First-principles data

Crystal & Symmetry & Case & Theory & Remark & Result \\
\hline
Pt₂SrSi & P3₂12, No. 153 & substitutional La on the Sr site (La_Sr), 1 in 9 & r²SCAN+SOC & - & electronic density of states near the Fermi level (within about 0.4 eV) 0.372 states/eV per atom \\
Nb₂TaC₃ & C2/m, No. 12 & neutral Nb-site vacancy (V_Nb) (site 1 of 3), 36-atom cell & PBEsol & - & electronic density of states near the Fermi level (within about 0.4 eV) 0.310 states/eV per atom \\
SrMg6In6 & C2/m & - & HSE06 & - & electronic density of states near the Fermi level (within about 0.4 eV) 0.334 states/eV per atom \\
Zn₂Rh₄HfSi & P4/mmm, No. 123 & substitutional Ge on the Si site (Ge_Si), 1 in 4 & PBEsol & - & electronic density of states near the Fermi level (within about 0.4 eV) 0.249 states/eV per atom \\
L12-ordered Pt₃Cr & - & substitutional Ru on the Cr site (Ru_Cr), 1 in 8 & PBEsol & doubtful & electronic density of states near the Fermi level (within about 0.4 eV) 1.175 states/eV per atom; near-EF spin polarization 41.53 %; net spin magnetic moment per cell 16.71 μB; maximum local spin moment 2.717 μB \\
Al₅N₂PSbAs & Cm, No. 8 & - & OFR2 & - & electronic density of states near the Fermi level (within about 0.4 eV) 0.170 states/eV per atom \\
Al₇La₆ & R3̄m, No. 166 & substitutional Gd on the La site (Gd_La) (16-fold site), 1 in 12 & PBEsol & - & electronic density of states near the Fermi level (within about 0.4 eV) 0.757 states/eV per atom; near-EF spin polarization -3.89 %; net spin magnetic moment per cell 7.087 μB; maximum local spin moment 7.006 μB \\
CrPt6Au & P4/mmm & neutral Cr vacancy, 32-atom cell & r2SCAN & - & electronic density of states near the Fermi level (within about 0.4 eV) 1.019 states/eV per atom; near-EF spin polarization 18.94 %; maximum local spin moment 2.957 μB \\
RhIrLa₂P₂O₂ & P4̄m2, No. 115 & neutral O-site vacancy (V_O) (site 1 of 2), 32-atom cell & HSE06 & - & electronic density of states near the Fermi level (within about 0.4 eV) 0.367 states/eV per atom \\
La₂SrP & Cm, No. 8 & - & r2SCAN & - & electronic density of states near the Fermi level (within about 0.4 eV) 1.237 states/eV per atom \\
NiLaO₂ & P4/mmm, No. 123 & substitutional Sn on the Ni site (Sn_Ni), 1 in 8 & PBEsol & - & electronic density of states near the Fermi level (within about 0.4 eV) 0.223 states/eV per atom; near-EF spin polarization -16.27 %; net spin magnetic moment per cell 0.242 μB; maximum local spin moment 0.738 μB \\
Cu2InBi2Se2O4 & I4/mmm & W substituting for Bi, 1 in 8 & LDA & - & electronic density of states near the Fermi level (within about 0.4 eV) 0.175 states/eV per atom \\
Ga₄AgIr₃Sr₂ & P4̄m2, No. 115 & neutral Ir-site vacancy (V_Ir) (4-fold site), 30-atom cell & HSE06 & - & electronic density of states near the Fermi level (within about 0.4 eV) 0.410 states/eV per atom \\
Pd₂CoFeP₂ & P4̄m2, No. 115 & substitutional Ag on the Pd site (Ag_Pd), 1 in 8 & r2SCAN & - & electronic density of states near the Fermi level (within about 0.4 eV) 0.486 states/eV per atom \\
VRu3Si2 & P4/mmm & neutral Ru-on-Si antisite, 24-atom cell & r2SCAN & doubtful & electronic density of states near the Fermi level (within about 0.4 eV) 0.519 states/eV per atom; near-EF spin polarization 26.90 %; net spin magnetic moment per cell 2.571 μB; maximum local spin moment 1.079 μB \\
SrNi3Si2 & P63/mmc & neutral Ni vacancy (7-fold site), 36-atom cell & HSE06 & - & electronic density of states near the Fermi level (within about 0.4 eV) 0.328 states/eV per atom \\
Sn₈IrLa₂ & Cmmm, No. 65 & substitutional Bi on the Sn site (Bi_Sn) (site 2 of 3), 1 in 24 & HSE06 & - & electronic density of states near the Fermi level (within about 0.4 eV) 0.375 states/eV per atom \\
ZrScBa₂O₆ & Fm3̄m, No. 225 & neutral Ba interstitial (Baᵢ), 30-atom cell & r2SCAN & - & electronic density of states near the Fermi level (within about 0.4 eV) 0.576 states/eV per atom \\
RhTi₅ & P4/mmm, No. 123 & - & LDA & - & electronic density of states near the Fermi level (within about 0.4 eV) 1.336 states/eV per atom \\
Zn₂V₉Si₁₆ & P1, No. 1 & far pair & optB88-vdW & - & electronic density of states near the Fermi level (within about 0.4 eV) 0.468 states/eV per atom \\
CuCeGe & P6₃/mmc, No. 194 & neutral Ce-site vacancy (V_Ce), 24-atom cell & HSE06 & - & electronic density of states near the Fermi level (within about 0.4 eV) 0.427 states/eV per atom; near-EF spin polarization 8.55 %; net spin magnetic moment per cell 6.146 μB; maximum local spin moment 0.966 μB \\
MnB & Cmcm & Ti substituting for Mn, 1 in 12 & r2SCAN & - & electronic density of states near the Fermi level (within about 0.4 eV) 0.374 states/eV per atom; near-EF spin polarization 14.05 %; net spin magnetic moment per cell 22.23 μB; maximum local spin moment 2.268 μB \\
ZrTiSe4 & P2/m & Bi substituting for Zr, 1 in 4 & MS-B86bl & - & electronic density of states near the Fermi level (within about 0.4 eV) 0.278 states/eV per atom \\
Zr2Ti3RuN6 & C2/m & - & SG4 & - & electronic density of states near the Fermi level (within about 0.4 eV) 0.608 states/eV per atom \\